Calculated properties

Calculations on Ga₂Rh₅Y₃ in P4/mbm, tetragonal with DFT-r2SCAN yield a bulk modulus of 135 GPa.
With DFT-r2SCAN, we obtain for RuSi₄P₄ in P1, triclinic a bulk modulus of 129 GPa.
With DFT-r2SCAN, we obtain for AlInSc₄ in P6̄m2, hexagonal a bulk modulus of 72 GPa.
Calculations on ZnNi₈Co₂ in C2/m, monoclinic with DFT-r2SCAN yield a bulk modulus of 208 GPa.
Calculations on Mo₂MnBaO₈ in R3̄, rhombohedral with r2SCAN+U yield a bulk modulus of 48 GPa.
Calculations on Fe₃Rb₅O₆ in I4̄2d, tetragonal with r2SCAN+U yield a bulk modulus of 43 GPa.
Calculations on Ga₅IrY in P4/mmm, tetragonal with DFT-r2SCAN yield a bulk modulus of 101 GPa.
With DFT-r2SCAN, we obtain for SnCa₃S₄ in P4/mmm, tetragonal a bulk modulus of 60 GPa.
Calculations on SnSrBaO₄ in Cmcm, orthorhombic with DFT-r2SCAN yield a bulk modulus of 117 GPa.
With DFT-r2SCAN, we obtain for MoTiZr in Imma, orthorhombic a bulk modulus of 146 GPa.
Calculations on BaGeIrO6 in P312 with DFT-r2SCAN yield a bulk modulus of 106 GPa.
With r2SCAN+U, we obtain for PtFeCa₂O₆ in C2/m, monoclinic a bulk modulus of 172 GPa.
With DFT-r2SCAN, we obtain for GaAg₃La₂ in Pmm2, orthorhombic a bulk modulus of 61 GPa.
With DFT-r2SCAN, we obtain for La3Sn4 in Cmcm a bulk modulus of 57 GPa.
Calculations on C4H16Mn2N2O14P2 in P21/c with r2SCAN+U+rVV10 yield a bulk modulus of 36 GPa.
With DFT-r2SCAN, we obtain for Mg2CuAuAs2 in Pm a bulk modulus of 86 GPa.